DFT results

- reaction Si<sub>2</sub>H<sub>6</sub>* → 2 SiH<sub>3</sub>* on Si-terminated NbSi<sub>2</sub>(10-12) precovered with 5.2 I per nm², 1.53 nm² surface supercell: RPBE//rev-vdW-DF2 (remark: the layer rearranges into a higher form than its reference, and a lower one may exist; an adsorbed state may be short-lived; no saddle, and the path may rise further) maximum of the proposed path's energy profile (separately adsorbed products set to zero) 2.72 eV